4H-SiC, substitutional boron impurity at the silicon site complexed with a substitutional boron impurity at the silicon site, 4H polytype, charge -1, spin 1/2, on the hexagonal site of Si and the hexagonal site of Si, about C1 symmetry, nucleus: C with 4 Si at 1.88 to 1.89 Å, 2.96 Å from the atom with the most spin by HSE -> smallest-magnitude principal value of the ¹³C hyperfine tensor 10.1 MHz, intermediate-magnitude principal value of the ¹³C hyperfine tensor 10.4 MHz, largest-magnitude principal value of the ¹³C hyperfine tensor 21.9 MHz, core spin-polarisation contribution to the ¹³C Fermi contact term -3.92 MHz